Formula & Symmetry & Theory & Result & measured \\
\hline
V5Ge & P42/mmc & DFT-r2SCAN & density ρ 6.81 g/cm^3; energy above the convex hull of competing phases -10 meV atom⁻¹; crystal binding energy relative to isolated atoms 4.81 eV atom⁻¹; Fermi-level density of states 1.10 per eV per atom & - \\
orthorhombic Cu2SiTe3 & No. 36 & r2SCAN+rVV10 & density ρ 5.81 g/cm^3; energy above the convex hull of competing phases 29 meV atom⁻¹; crystal binding energy relative to isolated atoms 3.51 eV atom⁻¹ & Cu2SiTe3 (cubic or tetragonal): density = 5.47 g/cm³ (300 K) \\
orthorhombic Al2BaSe4 & No. 66 & r2SCAN+rVV10 & density ρ 4.21 g/cm^3; energy above the convex hull of competing phases -57 meV atom⁻¹; crystal binding energy relative to isolated atoms 4.45 eV atom⁻¹ & Al2BaSe4 (P4/nnc): density = 4.18 g/cm³ (directly measured density) \\
orthorhombic Ba2CdS3 & No. 62 & DFT-r2SCAN & density ρ 4.71 g/cm^3; energy above the convex hull of competing phases -24 meV atom⁻¹; crystal binding energy relative to isolated atoms 4.25 eV atom⁻¹ & - \\
YbAu2 & I4/mmm & DFT-r2SCAN & density ρ 15.07 g/cm^3; energy above the convex hull of competing phases -38 meV atom⁻¹; crystal binding energy relative to isolated atoms 3.78 eV atom⁻¹; Fermi-level density of states 1.49 per eV per atom & - \\
orthorhombic Ca2Ni2Rh & No. 71 & DFT-r2SCAN & density ρ 5.44 g/cm^3; energy above the convex hull of competing phases 29 meV atom⁻¹; crystal binding energy relative to isolated atoms 4.02 eV atom⁻¹; Fermi-level density of states 0.42 per eV per atom & - \\
MgSnO3 & Pbca & DFT-r2SCAN & density ρ 4.92 g/cm^3; energy above the convex hull of competing phases 203 meV atom⁻¹; crystal binding energy relative to isolated atoms 4.81 eV atom⁻¹ & - \\
Ti2VO5 & P21/m & r2SCAN+U & density ρ 4.03 g/cm^3 & - \\